First-principles data

[r2SCAN meta-GGA] Co2Pd9Cu [P4/mmm]: product of resistivity and electron mean free path along the least favourable axis = 11.0 ×10⁻¹⁶ Ω m², spin polarization of the current = 30 %
[r2SCAN meta-GGA] DyIrSi [Pnma, orthorhombic]: product of resistivity and electron mean free path along the least favourable axis = 33.9 ×10⁻¹⁶ Ω m²
[r2SCAN meta-GGA] Fe2Rh3Pd [P4/mmm, tetragonal]: product of resistivity and electron mean free path along the least favourable axis = 23.6 ×10⁻¹⁶ Ω m², spin polarization of the current = 39 %
[r2SCAN meta-GGA] La2In2Si [Cmcm, orthorhombic]: product of resistivity and electron mean free path along the least favourable axis = 70.4 ×10⁻¹⁶ Ω m², spin polarization of the current = 21 %
[r2SCAN meta-GGA] Sc3Zr2Ag [P4/mmm]: product of resistivity and electron mean free path along the least favourable axis = 20.7 ×10⁻¹⁶ Ω m²
[r2SCAN meta-GGA] Rh2AuAl3 [P4/mmm, tetragonal]: product of resistivity and electron mean free path along the least favourable axis = 14.3 ×10⁻¹⁶ Ω m²
[r2SCAN meta-GGA] Ti3SnCN [P-3m1, trigonal]: product of resistivity and electron mean free path along the least favourable axis = 45.9 ×10⁻¹⁶ Ω m²
[r2SCAN meta-GGA] TiRh4Al5 [P4/mmm, tetragonal]: product of resistivity and electron mean free path along the least favourable axis = 32.1 ×10⁻¹⁶ Ω m²
[r²SCAN+rVV10] La4GeAs2Te [P2/m, monoclinic]: product of resistivity and electron mean free path along the least favourable axis = 136 ×10⁻¹⁶ Ω m²
[r2SCAN meta-GGA] Y2RhIr4Ge3 [P-4m2, tetragonal]: product of resistivity and electron mean free path along the least favourable axis = 48.3 ×10⁻¹⁶ Ω m²
[r²SCAN+U] TlMn2O4 [C2/c, monoclinic]: product of resistivity and electron mean free path along the least favourable axis = 185 ×10⁻¹⁶ Ω m²
[r2SCAN meta-GGA] Nb4VRu5 [P4/mmm, tetragonal]: product of resistivity and electron mean free path along the least favourable axis = 15.2 ×10⁻¹⁶ Ω m²
[r2SCAN meta-GGA] Sc5Sn3As [P63/mcm, hexagonal]: product of resistivity and electron mean free path along the least favourable axis = 62.6 ×10⁻¹⁶ Ω m²
[r²SCAN+rVV10] Zr3SbSe8 [R-3m, rhombohedral]: product of resistivity and electron mean free path along the least favourable axis = 934 ×10⁻¹⁶ Ω m²
[r2SCAN meta-GGA] Hf3NiIr2GaAl2 [Amm2, orthorhombic]: product of resistivity and electron mean free path along the least favourable axis = 113 ×10⁻¹⁶ Ω m²
[r2SCAN meta-GGA] Zr2ZnGe [P21/m]: product of resistivity and electron mean free path along the least favourable axis = 40.0 ×10⁻¹⁶ Ω m²